ReLi2Na3O6 [C2] was studied in PBE (remark: doubtful: it includes the strain energy of another functional's geometry), where its excess enthalpy over a mechanical mixture of C2/m Na5ReO6 and C2/m Li5ReO6 equals 25.99 meV per atom.